Computed values

| formula | symmetry | system | theory | remark | isotropic ⁸⁹Y hyperfine coupling a [MHz] | axial ⁸⁹Y hyperfine coupling b (A∥ = a + 2b) [MHz] |
|---|---|---|---|---|---|---|
| cubic Y<sub>2</sub>O<sub>3</sub> | Ia-3, #206 | Al on the Y site, charge +2, spin 1, on the Y site with 6 O at a mean 2.28 Å, about C2 symmetry, nucleus: Y with 6 O at 2.22 to 2.43 Å, 2.24 Å from the atom with the most spin, mean of 2 alike | DD-PBE0 on HSE06 geometries | the isotropic part lacks core polarization | 4.48 | 0.08 |